Simulation summary

[RPBE ΔSCF on r2SCAN+rVV10 geometries] pristine nickel (111) substrate, Cl atom (in ClMoO2; bonded to Mo) of reacted MoO2Cl2 (split into ClMoO2 (on Ni) and Cl (on Ni)), coverage 1.20 per nm² (remark: its lab check passed, but had no case like this; other products may be lower): Cl 2p3/2 binding energy (referenced to the Fermi level, calibrated to one measured line) = 198.48 eV
[B3LYP-D4/C-PCM] first transition state for In–O bond cleavage in In(OH)F(H2O)-OIn(OH)2(H2O) (In2O3 cluster model) by H3PO4 in water, 3 further explicit waters, etchant at 1 mol/L, a path on which the metal first binds the new group; at this point: In-O forms: magnitude of the imaginary frequency ν‡ = 73 cm⁻¹, ∠(incoming group···central atom–leaving group) = 81 degrees
[r2SCAN+rVV10] clean GaSb (110), neutral B atom on Ga's site, 1.58 nm² cell: Bader atomic charge of B in layer 1 = -0.37 e, Bader charge of B in the first subsurface layer = -0.36 e, q(B) from Bader partitioning, layer 3 = -0.34 e, Bader atomic charge of B in the fourth atomic layer from the surface = -0.33 e, Bader charge of B in the sixth atomic layer = -0.33 e
[DFT-r2SCAN] amorphous In-Ga-Zn oxide (In:Ga:Zn = 2:1:3), Zn atom (bonded to 4 O; 3.48 Å from the defect) at an O vacancy holding one H (charge +1; as H on metal; the missing O was bonded to 1 In, 1 Ga and 2 Zn; nearest metals Zn at 1.8 Å, Zn at 1.9 Å, In at 2.2 Å, Ga at 2.3 Å and Zn at 3.4 Å) (remark: such values missed their lab check; a learned potential made the glass): ⁶⁷Zn NMR quadrupolar coupling parameter C_Q = 16.5 MHz, EFG asymmetry parameter η = 0.15
[rev-vdW-DF2] Ir(acac)(CO) adsorbed on Ir(100), acac: acetylacetonate (remark: this method missed its lab check): formation energy taking Ir(s), CH4(g), H2O(g) and H2(g) as the reference states = 5.03 eV
[harmonic transition-state theory on RPBE//rev-vdW-DF2] *SiH3SiH2 decomposition to *SiH3 + *SiH2 over the Si-terminated (110) facet of Mo3Si already covered by 5.9 O adatoms per nm², 1.35 nm² cell (remark: the layer rearranges into a higher form than its reference, and a lower one may exist; an adsorbate has partly split): 200 °C forward rate constant, log10(k/s⁻¹) = 8.7, 300 °C forward rate constant, log10(k/s⁻¹) = 9.4, 400 °C forward rate constant, log10(k/s⁻¹) = 10.0
[PBEsol ΔSCF on r2SCAN+rVV10 geometries] beta-Ga2O3 (010) (clean surface), F atom (bonded to 2 Ga of the surface; one of 3 alike) of reacted NF3 (split into NO (with O from the slab, with no bond to the surface) and 3 × F (on Ga)), coverage 0.73 per nm² (remark: not checked against measurements; the surface is metastable, as it has a lower form; other products may be lower): chemical shift ΔEb of the fluorine 1s binding energy relative to fluorine bonded to nitrogen in NF3 vapour = -3.73 eV
[DFT-HSE06] ordered Hf0.5Zr0.5O2 (Pc), N–W defect pair (N_O–W_Hf), polar orthorhombic phase, Hf and Zr in alternate (001) planes, charge -1, spin 1, on the O site with 2 Hf and 2 Zr at a mean 2.19 Å, about C1 symmetry, nucleus: Zr with 6 O at 2.11 to 2.33 Å and 1 N at 2.18 Å, 3.35 Å from the atom with the most spin (remark: not checked against measurements): ⁹¹Zr quadrupole coupling constant CQ = 30.0 MHz, EFG asymmetry parameter η = 0.46
[r2SCAN+rVV10] β-Si3N4(10-10) with 4.5 NH2 and 4.5 NH per nm², band of the bend of NH bonded to two Si (mixed with the rock of CH3 bonded to N; 2 modes per cell) at the reacting site after the step N-H* + Hf(NMe2)4 → N-Hf(NMe2)3* + HNMe2, 1.3 nm² cell (remark: the product may have lower forms): fraction of the band's vibrational character from the assigned motion = 57 %
[DD-PBE0 on HSE06 geometries] tetragonal STO (I4/mcm), Ir dopant on a Ti site (Ir_Ti), charge 0, spin 1/2, about C1 symmetry, nucleus: Ti with 6 O at 1.88 to 2.03 Å, 3.91 Å from the atom with the most spin, mean of 2 alike (remark: not checked against measurements; some of the distortion may be the host's own): CQ(⁴⁷Ti) = -6.23 MHz
[PBE0-D3(BJ) on r2SCAN+rVV10 geometries] amorphous SiCN:H dielectric whose H atomic fraction is 21% (represented by Si46N32C26H28), reaction Si-C + H2 → Si-H + H-C of one molecule with one Si-C bond, at one 1.91 Å bond picked as typical, with the attacked Si bonded to 2 N and 2 C, and the leaving C to 1 H and 3 Si at angles of 97°, 112° and 127° to the bond (remark: the glass is a bond-switching model; this glass's gap and easiest reactions may be those of defects): calculated supercell bandgap at the Γ point prior to insertion of the molecule = 4.65 eV, calculated zone-center band gap of the supercell with the intact molecule next to the reaction site = 4.64 eV, calculated Γ-point band gap of the cell at the transition state = 4.46 eV, calculated zone-centre energy gap of the cell at the product geometry = 4.48 eV
[HISS] O interstitial near where HfO2 meets the (0001) face of GaN, 1.0 Å into the amorphous HfO2 from interface 1, the Ga face, (0001), of GaN against HfO2, bonded to 2 Ga + 1 N at charge +2, bonded to 1 Ga + 2 Hf at charge -2 (remark: one site in one model; the defect moves or rebonds away from this site; its depth differs with its charge; the same calculation in HSE06 missed its lab check): effective U for charge state +1 = 0.00 eV
[r2SCAN on r2SCAN+rVV10 geometries] bare 2×2 adatom–rest-atom reconstructed (111) face of Si, C atom (bonded to 2 C and N) of intact adsorbed aniline, coverage 0.65 per nm² (remark: the real surface's full reconstruction is left out): Bader charge on C in the ground state = 0.24 e, Bader charge on C in the core-hole state, including the charge of the hole = -0.80 e, number of electrons gained by the adsorbate on core-hole formation from Bader analysis, which overestimates the charge transfer = 0.40
[PBEsol on HSE06 geometries] monoclinic HfO2 (P21/c), Sn on Hf's site next to W on Hf's site, charge +1, spin 1/2, about C1 symmetry, nucleus: Hf with 7 O at 2.04 to 2.29 Å, 3.42 Å from the atom with the most spin (remark: hardly checked against measurements for such a metal; the isotropic part lacks core polarization): ¹⁷⁷Hf Fermi contact hyperfine interaction = 5.30 MHz, ¹⁷⁷Hf anisotropic hyperfine parameter b (A∥ = a + 2b) = 0.67 MHz
[r2SCAN+rVV10] Nb/Rh(111) (single adatom) (remark: this method missed its lab check on barriers; the slab's magnetism may be an artefact): ΔE_hop, easy direction = 0.388 eV
[RPBE] Au at the Σ5 (001) twist boundary in body-centred cubic Mo, one solute atom per 0.99 nm² (remark: only its sign in r2SCAN was checked against measurements): Δ(2γ_int) per solute atom in the Rice-Wang model, solute at its most stable site on either fracture surface (negative = embrittling) = -1.44 eV